Task: estimate the r2SCAN+rVV10 result for the C54 TiSi₂(001)/bilayer-graphene coincidence interface with Al at a substitutional Si site (substituting on the most open Si site, one solute atom per 0.59 nm², matched at 1:4 surface cells, rotated by 0.1°, graphene strained by -2.8% and -3.4%, with a the shortest axis and c the longest) (remark: not checked against measurements; an idealized interface, with no sites tried inside the graphene).
Answer: segregation energy E_seg (zero: solute substituting in bulk TiSi₂, negative: bound) -0.23 eV

Q: What does rev-vdW-DF2 give for CH3C(CH)CH3 adsorbed on Al/Ru-terminated RuAl(110)?
A: The q_Bader(ads) is -0.70 e, the work function change upon adsorption at one adsorbate per 1.01 nm² is -0.40 eV and the ω_max of the adsorbate (harmonic) is 3007 cm^-1.

Task: estimate the optB88-vdW//rev-vdW-DF2 result for Mo(NH₂)(PF₃)_ads → Mo(NH₂)_ads + PF₃_ads on Mo₂N(001) (β phase, Mo/N surface termination) (remark: the same calculation in rev-vdW-DF2 missed its lab check; further bonds break past the saddle; the top lies below the separated reactants or products).
Answer: E_a from the adsorbed reactant 0.30 eV

Q: What does HSE06 on r2SCAN geometries give for a Ga atom (bonded to 4 O; 3.97 Å from the defect) at two interstitial H from a split H2 (charge 0; as one H on metal and a hydroxyl; the metals nearest to either H are Ga at 1.6 Å, Ga at 2.4 Å, Ga at 2.5 Å, Zn at 2.8 Å and Ga at 3.0 Å) in amorphous Ga-Zn oxide (Ga:Zn = 5:1) (remark: such values missed their lab check; a learned potential made the glass)?
A: The NQCC C_Q for Ga-71 is 30.7 MHz.

Task: estimate the PBE0-D3(BJ)//ωB97X-D3(BJ) result for the abstraction IrH(PF₃)₄(g) + NH₂(g) → Ir(PF₃)₄(g) + NH₃(g) (remark: the same calculation in ωB97M-V missed its lab check on transition metals' reaction enthalpies; strong spin-orbit coupling is left out).
Answer: heat of reaction ΔH at 298 K -99.9 kJ/mol

Q: What does DFT-HSE06 give for polar orthorhombic (Pca21) HfO2 with Al on 6.25% of the cation sites and Mo on 3.12% of the cation sites (stress-free, one quasi-random Hf29Al2MoO64 cell) (remark: not checked against measurements)?
A: The computed bandgap (counting any defect levels) is 3.44 eV.

Task: estimate the binary-encounter-Bethe (BEB) theory on G0W0 levels//ωB97X-D3(BJ) result for gaseous In(OEt)3 (name: triethoxoindium) (remark: not checked against measurements).
Answer: electron-impact total ionization cross section (TICS) at 10 eV 0.00916 Å², electron-impact total ionization cross section (TICS) at 12 eV 0.905 Å², electron-impact total ionization cross section (TICS) at 15 eV 3.22 Å², electron-impact total ionization cross section (TICS) at 20 eV 8.90 Å², electron-impact total ionization cross section (TICS) at 30 eV 17.5 Å² and electron-impact total ionization cross section (TICS) at 50 eV 25.2 Å²

Task: estimate the dielectric-dependent r2SCAN hybrid on r2SCAN geometries result for O interstitial at the As-core 90° Shockley partial dislocation in cubic gallium arsenide (GaAs) (space group F-43m, #216) (Burgers vector 1/6⟨112⟩, line along ⟨110⟩, glide plane (111), core structure: glide set, with the double-period reconstruction, one defect per 16.0 Å of line) (remark: the same calculation in r2SCAN missed its lab check in Si).
Answer: segregation energy to the dislocation for charge state 0, sign chosen so that positive means attraction 1.05 eV

Q: What does DFT-HSE06 give for the N_O-N_O associate in orthorhombic hafnium oxide (HfO₂) (space group Pca2₁, #29) (charge +1, spin 1/2, on the O site with 3 Hf at a mean 2.10 Å and the O site with 3 Hf at a mean 2.10 Å, about C1 symmetry, nucleus: Hf with 6 O at 2.04 to 2.25 Å and 1 N at 2.35 Å, 3.2 Å from the atom with the most spin) (remark: the electron may be partly the host's own; the isotropic part lacks core polarization)?
A: The isotropic component of the ¹⁷⁷Hf hyperfine tensor is 78.6 MHz and the ¹⁷⁷Hf dipolar HFC A_dip (A∥ = A_iso + 2A_dip) is 5.54 MHz.

Q: What does G0W0@ωB97X-D3(BJ)//ωB97X-D3(BJ) give for gaseous AlMe2(CF3) (name: dimethyl(trifluoromethyl)aluminium) (remark: not checked against measurements)?
A: The electron binding energy of occupied level 2, numbered downward from the highest with degenerate levels taken together is 11.1 eV, the electron binding energy of occupied level 3, numbered downward from the highest with degenerate levels taken together is 13.7 eV, the electron binding energy of occupied level 4, numbered downward from the highest with degenerate levels taken together is 14.4 eV, the electron binding energy of occupied level 5, numbered downward from the highest with degenerate levels taken together is 14.4 eV, the electron binding energy of occupied level 6, numbered downward from the highest with degenerate levels taken together is 14.4 eV and the electron binding energy of occupied level 7, numbered downward from the highest with degenerate levels taken together is 14.5 eV.

Task: estimate the DD-PBE0 on HSE06 geometries result for the P_Si-B_Si associate in tetragonal hafnium silicate (HfSiO₄) (space group I4₁/amd, #141) (charge +1, spin 1/2, about Cs symmetry, nucleus: Hf with 8 O at 2.07 to 2.34 Å, 3.91 Å from the atom with the most spin) (remark: the isotropic part lacks core polarization).
Answer: isotropic component of the ¹⁷⁷Hf hyperfine tensor -2.71 MHz and ¹⁷⁷Hf dipolar HFC A_dip (A∥ = A_iso + 2A_dip) 0.23 MHz

Task: estimate the DFT-HSE06 result for the Mg_Al-C_O associate in α-alumina (space group R-3c, #167) (charge 0, spin 1/2, about C1 symmetry, nucleus: Al with 5 O at 1.85 to 1.98 Å and 1 C at 2.05 Å, 2.05 Å from the atom with the most spin) (remark: the isotropic part lacks core polarization).
Answer: isotropic component of the aluminum-27 hyperfine interaction 48.7 MHz and ²⁷Al anisotropic hyperfine constant b (A∥ = a + 2b) 7.32 MHz

Q: What does PBEsol ΔSCF on r2SCAN+rVV10 geometries give for a C atom (bonded to 3 H and Al; one of 2 alike) of intact adsorbed AlHMe2 on α-cristobalite SiO₂(101) with OSiMe3 and OH coverages of 2.4 and 2.4 nm⁻² (coverage 0.61 per nm²) (remark: its lab check passed, but had no case like this; one of several forms of this termination)?
A: The C 1s binding energy (referenced to the vacuum level of the adsorbate-free surface, calibrated to one measured line) is 287.89 eV.

Q: What does ωB97X-D3(BJ) give for the transition state of the gas-phase silylation Mo((CH3)3CN)2Cl2 + SiH4 → Mo((CH3)3CN)2(SiH3)Cl + HCl (singlet path)?
A: The imaginary-mode wavenumber (magnitude) is 502 cm^-1, the molybdenum–hydrogen interatomic distance for the additional bond joining the reactants is 1.99 Å, the Mayer bond order for the additional inter-reactant Mo-H bond is 0.20 and the net charge of the first reactant fragment from Hirshfeld population analysis is 0.02 e.

Task: estimate the TASK on r2SCAN geometries result for α-Ga2O3 (R-3c) with Sn on 6.25% of the Ga sites (2.6×10²¹ cm⁻³) (periodic array of neutral dopants, at the undoped r2SCAN lattice, no spin-orbit coupling) (remark: the same calculation in HSE06 missed its lab check).
Answer: Fermi level position above the VBM 5.936 eV, electron optical mass 0.565 m_0 and intraband plasma frequency 2.51 eV

Task: estimate the r2SCAN+rVV10 on rescaled rev-vdW-DF2 geometries result for substitutional Br at a lattice site 1.7 Å below the ferromagnetic Ni(100) surface (Br relaxes off the site) (remark: the same calculation in rev-vdW-DF2 missed its lab check on pure metals; metastable, as the impurity lies over 1 eV lower away from the site).
Answer: substitution energy with Br referenced to HBr(g) − ½ H₂(g) and Ni to ferromagnetic bulk Ni 2.89 eV and segregation energy E_seg with respect to the same type of site at a depth of 5.2 Å (negative if this site is favoured) -0.22 eV

Q: What does DFT-r2SCAN give for the Zn_Al-Si_Al associate in wurtzite aluminum nitride (charge 0, C1 symmetry, atom: the defect's Si, with 4 N as neighbours)?
A: The highest single-atom vibrational wavenumber with all other atoms frozen is 587 cm^-1, the ν̃_E (intermediate-stiffness axis, all other atoms fixed) is 541 cm^-1 and the single-atom vibrational frequency in the softest direction with all other atoms frozen is 530 cm^-1.

Q: What does r2SCAN-D4/SMD//B3LYP-D4 give for the aqueous cleavage of the Al-N bond of Al(OH)2(H2O)-NHAl(OH)2(H2O) (a cluster model of AlN) by H2O2 (keeping its O-O bond) (3 further explicit waters, etchant at 1 mol/L, a path on which the metal first binds the new group) (remark: this method missed its lab check; the metal has fewer neighbors than in many solids, so may react far more easily than its film; the metal may hold too few waters; ωB97M-V's barriers on metals are below measured ones; forms with a further bridge, which can be much lower, were left out)?
A: The ΔG‡(25 °C, largest rise from reactants or any earlier minimum) is 64.9 kJ/mol and the log10 of the Eyring rate constant per bond (s⁻¹) at 25 °C and 1 M etchant is 1.4.

Task: estimate the DFT-r2SCAN result for P on Si's site next to P on Si's site in beta-Si3N4 (space group P63/m) (net spin 1 μB at charge +1 and 0 μB at charge 0, in a metastable form at charge 0) (remark: one charge is never the lowest (negative U); this method missed its lab check).
Answer: (0/+) thermodynamic transition level above the valence band edge 2.51 eV and (0/+) thermodynamic transition level below the conduction band edge 2.48 eV

Task: estimate the harmonic transition-state theory on r2SCAN+rVV10//rev-vdW-DF2 result for the reaction Ru(tmm)(CO)3* → Ru(CH2C(CH)CH2)(CO)3* + H* on Ru(10-15) precovered with 8.9 O per nm² (1.69 nm² cell, tmm: trimethylenemethane) (remark: the same calculation in rev-vdW-DF2 missed its lab check on clean surfaces' barriers; the layer has a lower arrangement that the search missed; the layer rearranges into a higher form than its reference, and a lower one may exist; the search may have missed a lower arrangement of the layer; the barrier may be too low, as DFT didn't follow the whole path; may be too fast, as any rise to the separated fragments isn't counted).
Answer: log₁₀ of the reaction probability per gas-surface collision at 300 °C, without blocking by the layer 0.0

Task: estimate the rev-vdW-DF2 result for the reaction HCOOH* → COOH* + H* on Ir(100) (remark: not checked against measurements).
Answer: reaction energy with each species adsorbed separately -0.95 eV

Task: estimate the DFT-HSE06 result for the point defect Pᵢ in triclinic Ge₄SeS₃ (space group P-1, #2) (an ordered alloy) (remark: a lower state may be missing; this method missed its lab check).
Answer: (−/+) thermodynamic transition level above the valence band edge 0.26 eV and (−/+) thermodynamic transition level below the conduction band edge 1.37 eV

Q: What does PBE0-D3(BJ)/SMD//B3LYP-D4 give for the aqueous Sn(OH)₃-OSn(OH)₃ + H₃PO₄ reaction (Sn–O cleavage, SnO₂ cluster model) (no further explicit waters, etchant at 1 mol/L, a path on which the metal first binds the new group) (remark: this method missed its lab check; includes the metal's uptake of water; the metal may hold too few waters; forms with a further bridge, which can be much lower, were left out)?
A: The ΔG of the reactant complex vs. separated reactants (25 °C) is -20.9 kJ/mol, the Gibbs free energy difference ΔG at 25 °C of transition state 1 (Sn-O formation accompanied by H transfer) with respect to the sum of the isolated reactants is -13.8 kJ/mol, the free-energy difference at 25 °C (first intermediate, with the bond intact and a non-water entering group attached to the metal, minus separated reactants) is -51.3 kJ/mol, the Gibbs energy change from the separated reactants to transition state 2 (formation of the Sn–O bond accompanied by hydrogen transfer) at 25 °C is -6.9 kJ/mol, the ΔG of the second intermediate vs. separated reactants (bond intact, new ligand other than H2O on the metal, 25 °C) is -41.5 kJ/mol and the Gibbs free energy of TS3 (Sn-O bond cleavage) relative to the separated reactants at 25 °C is -28.2 kJ/mol.

Q: What does r2SCAN+rVV10 give for a single layer of NbOI₂-type NbOCl₂ (at -2% strain along the metal-oxygen chain axis with the other axis held, relaxed from a polar start) (remark: not checked against measurements; it has no polar well)?
A: The valence band maximum relative to the vacuum above (at 0.58 of the way from X to S) is -6.361 eV and the conduction band edge at Y with respect to the vacuum level above the slab is -5.307 eV.

Q: What does HISS give for a near-interface hydrogen interstitial in a-HfO₂/ML-WSe₂ (5.3 Å into the amorphous HfO2 from interface 1, bonded to 1 O at charge +1, bonded to 3 Hf at charge -1, Fermi level at the VBM of monolayer WSe2, against H2 molecules) (remark: one site in one model; its depth differs with its charge; not checked against measurements)?
A: The formation energy, charge state +1 is -0.71 eV.

Task: estimate the r2SCAN+rVV10//rev-vdW-DF2 result for the surface reaction CH₂N(a) → HCN(a) + H(a) on the Al termination of θ-CuAl₂(001) in the presence of preadsorbed N (8.2 atoms per nm²) (1.46 nm² cell) (remark: not checked against measurements; the surface itself rearranges; the layer rearranges into a higher form than its reference, and a lower one may exist; the layer rearranges into a lower form than its reference; the layer has a lower arrangement that the search missed; the search may have missed a lower arrangement of the layer; may include a further rebuilding of the surface).
Answer: reaction energy with each species adsorbed separately 0.56 eV

Q: What does r2SCAN-D4//ωB97X-D3(BJ) give for the product complex of the gas-phase ligand exchange MoO2(acac)2 + AlCl3 → MoO2(acac)Cl + Al(acac)Cl2 (singlet; acac: acetylacetonate) (remark: not checked against measurements)?
A: The enthalpy at 298 K with respect to the infinitely separated reactants is -197.9 kJ/mol.

Q: What does PBEsol on HSE06 geometries give for the W_Hf-Al_Hf associate in HZO (HfZrO₄) (space group Pc, #7) (polar orthorhombic phase, Hf and Zr in alternate (001) planes, charge 0, spin 1/2, about C1 symmetry)?
A: The sum of Al atomic spin populations is 0.00 electrons, the sum of Hf atomic spin populations is 0.01 electrons, the sum of O atomic spin populations is 0.25 electrons, the sum of W atomic spin populations is 0.68 electrons and the sum of Zr atomic spin populations is 0.06 electrons.

Q: What does r2SCAN+rVV10 give for polar orthorhombic ZrO₂ (space group 29) with cation-site Ca at 6.25% and compensating O vacancies on 3.12% of the O sublattice ((111) film at 0% biaxial strain, one quasi-random Zr30Ca2O62 cell) (remark: not checked against measurements; the polar phase is strongly distorted)?
A: The tr(ε^S)/3 (static, relative) is 31.5, the through-thickness static dielectric constant at fixed strain is 33.7, the mean electronic dielectric constant is 4.93, the low-frequency dielectric constant along [100], the long axis, at constant strain is 23.1, the ε_22^S (static) is 30.1 and the static dielectric constant along the polar c axis at fixed strain is 41.5.

Q: What does harmonic transition-state theory on optB88-vdW//rev-vdW-DF2 give for the reaction O2* → 2 O* on Si-terminated ZrSi2(021) (axes c < a < b) (remark: the same calculation in rev-vdW-DF2 missed its lab check on barriers; it probably has a faster way to split; the saddle is mainly another motion than the bond's breaking)?
A: The log10 k_fwd (s⁻¹) at 200 °C is 12.0, the log10 k_fwd (s⁻¹) at 300 °C is 12.1, the log10 k_fwd (s⁻¹) at 400 °C is 12.2, the 300 °C reverse rate constant per site at unit coverages, log10(k/s⁻¹) is -31.8 and the reactive sticking coefficient at 300 °C (log10) is 0.0.

Q: What does HSE06-D3(BJ)//r2SCAN+rVV10 with a CCSD(T) cluster correction give for the etch step (*Si)3Si(OH) + HCl(g) → (*Si)2SiCl(OH) + *SiH (HCl breaking the Si-Si back bond) on Si(111):OH (one OH bound to each first-layer Si) (1.15 nm² cell) (remark: not checked against measurements)?
A: The energy of reaction (infinitely separated reactants to product) is -0.07 eV.

Task: estimate the LAK on r2SCAN geometries result for Si3Ge (P-4m2) with O on 2.08% of the Si sites (7.5×10²⁰ cm⁻³) (ordered alloy, periodic array of neutral dopants, site beside 2 Si and 2 Ge, at the undoped r2SCAN lattice, site symmetry mm2, no spin-orbit coupling) (remark: not checked against measurements).
Answer: conduction band velocity normalized to the undoped band's at the level one electron per dopant would reach (corrected for the dopant array's band folding) 0.87, conduction-band spectral weight after unfolding, at the energy one electron per impurity atom would reach 80 %, O-derived fraction of the conduction band (CB) at the nominal Fermi level for one electron per impurity 1.7 % and projected weight of the undoped conduction band on the atom to be replaced, at the level one electron per dopant would reach 1.5 %